Calculated properties

When iodine substituting for sulfur in trigonal HfSTe (P3m1, trigonal) (1 of 9 replaced) is calculated with r²SCAN+D3(BJ), the lattice constant a is 3.802 Å, the lattice constant c is 6.545 Å, the mean distance from the doped site to its 3 nearest neighbours is 2.956 Å and the change in volume per atom is 3.566 %.